{"compound": "KO6PbTi2", "space_group": "C2/c", "method": "r2SCAN", "energy of formation [eV per atom]": -2.55}
{"compound": "Ag3CdIn4La4Mg4", "space_group": "P-43m", "method": "PET-OMat-S (machine-learned potential)", "energy of formation [eV per atom]": -0.38}
{"compound": "NaCl-type AsNp", "method": "HISS", "net moment [μB per atom]": 1.83}
{"compound": "O5V4", "space_group": "I4/m", "method": "PBEsol", "net moment [μB per atom]": 0.49}
{"compound": "rock-salt NY", "system": "-0.75% strain applied along the [001] axis", "experiment": "unstrained NY (Fm-3m): band gap 1.5 eV", "method": "DD-RSH-CAM", "theoretical band gap [eV]": 1.07}
{"compound": "Sr2Mg2ZnCu3Si4", "space_group": "Cm", "method": "HSE06", "density of states within about 0.4 eV of the Fermi level [states/eV per atom]": 0.335}
{"compound": "PdPtSb2Yb2", "space_group": "P-4m2", "method": "HSEsol", "theoretical band gap [eV]": 0.00}
{"compound": "CoFe2Mn3", "space_group": "P2/m", "system": "pressure: 4 GPa", "method": "HSE06", "density of states within about 0.4 eV of the Fermi level [states/eV per atom]": 0.441, "largest spin moment on one atom [μB]": 3.432}
{"compound": "Ge2Ir6Si", "space_group": "P-62m", "method": "PET-OMat-S (machine-learned potential)", "lowest optical phonon at the zone centre (negative if imaginary) [cm⁻¹]": -44.43}
{"compound": "BiCuSn", "space_group": "R-3m", "system": "pressure: 3 GPa", "method": "PBEsol", "volume [Å³ per atom]": 22.8}
{"compound": "As4Pt4Zr3", "space_group": "I-42m", "system": "fixed Zr3Pt4Sb4 cell", "method": "PET-OMat-S (machine-learned potential)", "bulk modulus [GPa]": 72}
{"compound": "C7H10O5", "space_group": "P21", "system": "at 3 GPa", "method": "r²SCAN+D3(BJ)", "remark": "without LO-TO splitting", "top optical phonon [cm⁻¹]": 3268}
{"compound": "FeMnPtTi", "space_group": "Pmmm", "method": "PBEsol", "density of states within about 0.2 eV of the Fermi level [states/eV per atom]": 0.818, "mean Fermi velocity [10⁵ m/s]": 2.625, "spin polarisation near the Fermi level [%]": -20.15, "largest spin moment on one atom [μB]": 2.954}
{"compound": "PSr", "space_group": "Fm-3m", "method": "MS-PBEl", "density of states within about 0.2 eV of the Fermi level [states/eV per atom]": 1.605, "mean Fermi velocity [10⁵ m/s]": 3.080}
{"compound": "CuInPbS3", "space_group": "Cmcm", "method": "PBEsol", "energy of formation [eV per atom]": -0.44}
{"compound": "UPd2Ge2", "space_group": "I4/mmm", "method": "HSE06", "volume [Å³ per atom]": 18.6}
{"compound": "C4N5S3", "space_group": "P-1", "system": "pressure: 3 GPa", "method": "HSE06+D3(BJ)", "density of states within about 0.4 eV of the Fermi level [states/eV per atom]": 0.121}
{"compound": "KSc2NbO6", "space_group": "C2/m", "method": "MS2", "remark": "doubtful: it includes the strain energy of another functional's geometry", "energy of formation [eV per atom]": -3.09}
{"compound": "FeMn4Pd3", "space_group": "Pmmm", "method": "PBEsol", "density of states within about 0.2 eV of the Fermi level [states/eV per atom]": 0.693, "spin polarisation near the Fermi level [%]": 34.01, "largest spin moment on one atom [μB]": 3.818}
{"compound": "PtCuO4", "space_group": "I41md", "method": "rev-vdW-DF2", "density of states within about 0.4 eV of the Fermi level [states/eV per atom]": 0.742, "spin polarisation near the Fermi level [%]": -1.85, "largest spin moment on one atom [μB]": 0.168}
{"compound": "CdMnO5Sr2", "space_group": "Immm", "method": "r2SCAN", "remark": "not the ground state", "largest spin moment on one atom [μB]": 2.743}
{"compound": "AlF6InSr", "space_group": "P312", "system": "fixed CaInAlF6 cell", "method": "PBEsol", "elastic constant C11 [GPa]": 71.18, "elastic constant C12 [GPa]": 74.12, "elastic constant C13 [GPa]": 33.14, "elastic constant C33 [GPa]": 34.80, "elastic constant C44 [GPa]": 10.41}
{"compound": "Pb3SeSn2Te4", "space_group": "Imm2", "method": "r2SCAN", "energy of formation [eV per atom]": -0.43}
{"compound": "AsBaK", "space_group": "P-62m", "system": "fixed KBaSb cell", "method": "r2SCAN", "hole mass (harmonic mean over directions) [m_e]": 0.412, "elastic constant C11 [GPa]": 8.64, "elastic constant C12 [GPa]": 27.83, "elastic constant C13 [GPa]": 2.97, "elastic constant C33 [GPa]": 32.90}